polar orthorhombic HfO2 (Pca21), Ta_Hf, net magnetization 0 μB (q = -3), 1 μB (q = -4) | HISS | mass-weighted displacement ΔQ between the charge states (-3/-4) 7.87 amu^½ Å | largest displacement of an atom between the charge states (-3/-4) 0.43 Å
W2N (I41/amd), randomly placed Al atoms on W sites, 6.2 per 100 lattice sites, or 9% of the W sites, atoms at rest, averaged over directions | r²SCAN + Kubo-Greenwood on PBEsol geometries (remark: not checked against measurements) | residual resistivity 96.4 μΩ cm | residual resistivity per defect concentration 15 μΩ cm per % of sites
gas-phase reaction e + GaH(NH2) → NH2⁺ + GaH + 2e | ωB97M-V//ωB97X-D3(BJ) (remark: not checked against measurements) | thermochemical threshold energy at 0 K 13.22 eV
gaseous OsO⁺, sextet, cation of: osmium monoxide | B2GP-PLYP-D3(BJ)//ωB97X-D3(BJ) (remark: the doublet is spin-contaminated, so the true gap may differ much; a ground state's spin is unsure) | electronic energy of the doublet relative to the sextet 0.32 eV
amorphous In-Ga-Zn oxide (In:Ga:Zn = 1:3:6), O atom (bonded to 1 Ga and 3 Zn; 2.69 Å from the defect) at an O vacancy holding one H (charge +1; as H on metal; the missing O was bonded to 1 In, 2 Ga and 1 Zn; nearest metals Ga at 1.8 Å, Zn at 1.9 Å, In at 2.6 Å, Ga at 2.9 Å and Ga at 3.3 Å) | r2SCAN (remark: not checked against measurements; a learned potential made the glass; includes a lasting rearrangement of the glass; without the cell's charged background, about 0.2 eV higher per unit of positive charge; with the core hole its sign may differ) | initial-state O 1s binding-energy shift (relative to its element's mean in the defect-free film) 0.52 eV | initial-state O 1s binding-energy shift (relative to the same atom without the defect) -0.12 eV
Ge (Fd-3m), B substituting for Ge at an undissociated screw dislocation, Burgers vector 1/2⟨110⟩, line along ⟨110⟩, core structure: glide set, reconstructed with a double period, one defect per 16.1 Å of line | HSE06 on r²SCAN geometries (remark: not checked against measurements; an electronic state is unsure) | most stable charge state (at the core, Fermi level 48% of the way up the gap) -1 e | most stable charge state (in the bulk, Fermi level 48% of the way up the gap) -1 e
CH2N* → CH2* + N* on Ru(10-11) | rev-vdW-DF2 (remark: not checked against measurements) | reaction energy (each species adsorbed separately) -0.50 eV
monoclinic (P21/c) ZrO2 with Sm on 6.25% of the cation sites and compensating vacancies on 1.56% of the O sites, stress-free, one quasi-random Zr30Sm2O63 cell | r2SCAN (remark: not checked against measurements) | shortest edge of the pseudocubic cell 5.198 Å | middle edge of the pseudocubic cell 5.234 Å | longest edge of the pseudocubic cell 5.368 Å
cyclo[CCCHCHCH] adsorbed on Co/Si-terminated CoSi(100) precovered with 16.2 Si per nm², slab cell with a surface area of 1.17 nm² | rev-vdW-DF2 (remark: the surface itself rearranges; the layer rearranges into a lower form than its reference; the layer is metastable) | net Bader charge on the adsorbate -1.94 e | work function change on adsorption -0.03 eV | highest harmonic wavenumber of the adsorbate 3129 cm-1
HfZrO4 (P-1), P_O, ordered alloy, Wyckoff 2i, site environment 1 Hf + 2 Zr + 1 O, d_avg = 2.20 Å | HSE06 (remark: an unsure finite-size correction; the host's gap may be too narrow; not checked against measurements) | transition level above valence band (+5/+3) 2.57 eV | transition level below conduction band (+5/+3) 2.88 eV
short-circuited W(110)/Hf0.5Zr0.5O2(001)/W(110) capacitor with a polar Pca2_1 film, thickness 8 cation layers, ordered alloy, bcc-W strained to the film's in-plane lattice, single domain, abrupt interfaces, cubic fluorite as the polarization reference, top interface enriched by 1/2 H per outermost cation, polarization pointing down | PBEsol on r²SCAN+rVV10 geometries (remark: not checked against measurements) | out-of-plane electric field in the film (negative if it opposes the polarization) 0.3 MV/cm
SiI2N(CH3)2(ads) → N(CH3)2(ads) + SiI2(ads) on Si-terminated t-WSi2(112) | r²SCAN+rVV10//rev-vdW-DF2 (remark: not checked against measurements; a pose with a barely broken bond is lower) | reaction energy (each species adsorbed separately) 0.01 eV
diffusion of the O vacancy in bulk corundum Al2O3, net charge +2 e | DD-PBE0 (remark: not checked against measurements; no finite-size charge correction) | migration barrier 1.91 eV
α-quartz SiO2(10-10) with 7.6 vicinal silanols per nm², Si atom (in C3H9Si; bonded to 3 C, and to O of the surface) of the adsorbed product of the step O-H* + SiMe3(NMe2) → O-SiMe3* + HNMe2, coverage 0.76 per nm² | r²SCAN ΔSCF on r²SCAN+rVV10 geometries (remark: not checked against measurements; the product may have lower forms) | core-level Si 2p3/2 binding-energy shift (relative to Si bonded to N and 3 C in gaseous SiMe3(NMe2)) 0.69 eV | initial-state part of the Si 2p3/2 shift (relative to Si bonded to N and 3 C in gaseous SiMe3(NMe2)) 1.19 eV | final-state (screening) part of the Si 2p3/2 shift (relative to Si bonded to N and 3 C in gaseous SiMe3(NMe2)) -0.50 eV
InGaZnO4 (amorphous, quench rate = 270 K/ps), O atom (bonded to 1 In, 1 Ga and 1 Zn at 1.84 to 2.07 Å), quenched, defect-free, sample ID 2 | HSE06 on r²SCAN geometries (remark: such values missed their lab check; a learned potential made the glass) | quadrupole coupling C_Q of ¹⁷O 3.29 MHz
a 2-atom Mo cluster on Si(100)-(2×1), with one F on each dimer atom, lowest form found, including any reaction with the surface | HSE06+D3(BJ)//r²SCAN+rVV10 (remark: the same calculation in r2SCAN+rVV10 missed its lab check; an atom lies within the surface; includes the cost of raising sunken adatoms to the surface; it reacts with the surface, and a lower structure may well be missing) | binding energy per atom against isolated adatoms (positive if bound) 0.71 eV